Calculated properties

When a 2D slab of 6H-lead iodide (2 ML) is calculated with r2SCAN+D3(BJ), the E_vac − E_VBM is 6.6 eV. We ran r2SCAN meta-GGA on Mg on the Zn site in Ca3ZnMnO6 in R-3c, no. 167 (substitution level 1/4) (remark: not the ground state) and found that its net spin magnetic moment per cell is 12 μB and its maximum spin magnetic moment on a single atom is 2.609 μB. When S substituting for O (site 2 of 2) in NaHgPO4 in Cmcm (1 in 16) is calculated with DFT (PBEsol), the energy of substitution is 2.9 eV. When Sn on the In site in Ti6In2N in P4/mmm, no. 123 (substitution level 1/8) is calculated with HSEsol, the near-Fermi-level density of states (DOS, window half-width ≈ 0.4 eV) is 0.788 states/eV per atom.